{"formula": "ordered YTe0.5Se0.5", "sg": "No. 194", "xc": "HSE06", "theoretical VBM–CBM gap [eV]": 0.00}
{"formula": "ScHfGe2", "sg": "No. 38", "xc": "r2SCAN", "electric field gradient (EFG) V_zz at scandium nuclei [×10²¹ V/m²]": -0.27, "EFG asymmetry parameter η at the Sc site": 0.03, "abs(C_Q) for Sc [MHz]": 1.46, "highest zero-field quadrupole resonance frequency of the Sc nuclei [MHz]": 0.313, "electric field gradient (EFG) V_zz at hafnium nuclei [×10²¹ V/m²]": 1.45, "EFG asymmetry parameter η at the Hf site": 0.46}
{"formula": "C26H24Cl2FeN8O10S2", "sg": "No. 2", "xc": "r²SCAN+rVV10", "energy above the ground-state hull [meV per atom]": 490, "cohesive energy of the solid [eV atom⁻¹]": 4.70, "theoretical density [g/cc]": 1.81}
{"formula": "La2Au4Ga3Ge", "sg": "P-4m2", "xc": "r2SCAN", "N(E_F) [per eV per atom]": 0.46}